Computed values

CoNi₂B₃ (Amm2)
functional: PET-OMat-S (machine-learned potential)
softest optical mode frequency at q = 0 (negative if unstable): 135.1 cm-1